Simulation summary

| Crystal | Space group | System | Method | Remark | Surface energy [J m⁻²] | experiment |
|---|---|---|---|---|---|---|
| (001)-oriented tetragonal GaP surface | P42/mnm | 3.8 Å film | SCAN+rVV10 | doubtful: it includes the strain energy of another functional's geometry | 0.78 | GaP (zinc-blende, F-43m): surface energy = 1.9 J/m² ((110) face) |
| (11-20)-oriented rhombohedral CsLaTe2 surface | R3m | 11.7 Å film | HISS | doubtful: it includes the strain energy of another functional's geometry | 0.42 | - |
| (110)-oriented tetragonal Zr4MnRh3 surface | P4/mmm | 9.1 Å film | vdW-DF3-opt1 | doubtful: it includes the strain energy of another functional's geometry | 1.90 | - |
| (100)-oriented tetragonal Sr2GaNbO6 surface | I4/m | 8.3 Å film | N12 | doubtful: it includes the strain energy of another functional's geometry | 1.13 | - |
| (101)-oriented tetragonal NaAlH4 surface | - | 4.5 Å film | WC | doubtful: it includes the strain energy of another functional's geometry | 0.21 | - |
| (010)-oriented monoclinic Zr2PtGe surface | P21/m | 3.9 Å film | HISS+SOC | doubtful: it includes the strain energy of another functional's geometry | 2.05 | - |
| (0001)-oriented rhombohedral MgAg4Al2 surface | R-3m | 13.9 Å film | DFT-PBEsol | - | 0.82 | - |
| (010)-oriented orthorhombic Hf3Pt2PdZnIn2 surface | Amm2 | 19.3 Å film | DFT-r2SCAN | - | 1.79 | - |
| (100)-oriented tetragonal Ti3Al surface | I4/mmm | 7.9 Å film | DFT-r2SCAN | - | 1.97 | - |
| (110)-oriented TiO2-II surface | Pbcn | 7.0 Å film | SevenNet-l3i5+D3(BJ) (machine-learned potential) | - | 1.14 | TiO2 (rutile, P42/mnm): mean surface energy = 2.2 J/m² (surface enthalpy) |
| MgIn2 | Cm | (010) surface, 10.0 Å film | DFT-HSE06 | doubtful: it includes the strain energy of another functional's geometry | 0.51 | - |
| (11-20)-oriented rhombohedral HfZrTi2N4 surface | R-3m | 7.8 Å film | DFT-HSE06 | doubtful: it includes the strain energy of another functional's geometry | 2.79 | - |
| MgLa2Pt2Al3 | Cm | (010) surface, 10.8 Å film | PET-MAD-S 1.6 (machine-learned potential) | - | 1.37 | - |
| (100)-oriented tetragonal BaMgPtGe2 surface | I-4m2 | 8.8 Å film | SG4 | doubtful: it includes the strain energy of another functional's geometry | 0.89 | - |
| (100)-oriented tetragonal SrAg2GaS4 surface | I-42m | 16.8 Å film | HISS | doubtful: it includes the strain energy of another functional's geometry | 0.43 | - |
| Y2CrMoCSi2 | Cm | (010) surface, 7.4 Å film | r2SCAN+rVV10 | doubtful: it includes the strain energy of another functional's geometry | 2.40 | - |
| (11-20)-oriented hexagonal Nb4InC2Bi surface | P-6m2 | 4.9 Å film | DFT-r2SCAN | - | 1.84 | - |
| (100)-oriented orthorhombic HfRhAl surface | Pnma | 12.6 Å film | DFT-HSE06 | doubtful: it includes the strain energy of another functional's geometry | 2.04 | - |
| (100)-oriented monoclinic Ga2Al5N7 surface | C2/m | 9.1 Å film | r2SCAN+D3(BJ)+SOC | doubtful: the cells may differ in a second way, such as a distortion that only some of them made, so their differences needn't come from the stated change | 2.01 | - |
| Hf4ZnAlN2 | P-6m2 | (11-20) surface, 8.0 Å film | AM05 | doubtful: it includes the strain energy of another functional's geometry | 2.29 | - |
| Y5Cu4Ga | P4/mmm | (110) surface, 7.3 Å film | DFT-PBEsol | - | 1.23 | - |
| PtNiAgAl3 | P3m1 | (11-20) surface, 8.6 Å film | DFT-HSE06 | doubtful: it includes the strain energy of another functional's geometry | 1.35 | - |
| TiPd3 | I4/mmm | (100) surface, 5.8 Å film | DFT (LDA) | doubtful: it includes the strain energy of another functional's geometry | 2.50 | - |
| (010)-oriented monoclinic Cs4RhO4 surface | C2/m | 9.9 Å film | HISS | doubtful: it includes the strain energy of another functional's geometry | 0.45 | - |
| Pd5Ni | P4/mmm | (101) surface, 10.6 Å film | DFT-PBEsol | - | 2.02 | - |
| (100)-oriented triclinic Sr2GeAsSb surface | P-1 | 13.5 Å film | PET-OMat-S (machine-learned potential) | - | 0.41 | - |
| (100)-oriented monoclinic CaTl2I4 surface | C2/m | 6.5 Å film | DFT-PBEsol | - | 0.06 | - |
| (010)-oriented monoclinic RbInP surface | C2/m | 4.2 Å film | DFT-r2SCAN | - | 0.46 | - |
| (100)-oriented monoclinic BaPt2GeBi surface | P21/m | 9.5 Å film | PET-MAD-S 1.6 (machine-learned potential) | - | 0.55 | - |
| (111)-oriented cubic Cs2TaI6 surface | Fm-3m | 6.6 Å film | DFT-r2SCAN | - | 0.07 | - |
| (110)-oriented tetragonal CsCl2 surface | I4/mmm | 10.0 Å film | DFT-HSE06 | - | 0.08 | - |
| (101)-oriented tetragonal Cu4Al surface | I4/m | 9.2 Å film | DFT-PBEsol | - | 1.93 | - |